First-principles data

r2SCAN+rVV10 run on Ba2HgS3 (Pnma), (101) surface, ending in Ba over S, S and S, from the bulk band edges finished: electron affinity = 1.87 eV
r²SCAN run on Mg2ScTaO6(11-20) surface (R3, no. 146), O-terminated, with 2 O beneath, from the bulk band edges finished: ionization potential = 7.32 eV